Calculated properties

With HSE06+D3, we obtain for InSb3S6 (Cmc21) a mean atomic volume of 24.3 Å³ per atom.

With r²SCAN+rVV10, we obtain for Ca₁₆Mg₇CrBi₁₆ (No. 1) a maximum on-site magnetic moment of 3.86 μB, a magnetisation μ0M of 0.00 T, an absolute value of the spin polarization at EF of 0.00 % and an energy of the lowest non-ferromagnetic order relative to the ferromagnetic state of -4 meV per magnetic atom.